Calculated properties

Calculations on GaAl7SrBa (Cm, #8) with DFT-PBE yield an average volume per atom of 22.9 Å3/atom.
With DFT-PBE, we obtain for the (100) surface of HfWO4 (Pmn21) (7.6 Å film) a mean distance to the closest neighbouring atom of 1.968 Å, a film thickness t from the outermost nuclear positions of 6.323 Å and a minimum distance between any two atoms of 1.873 Å.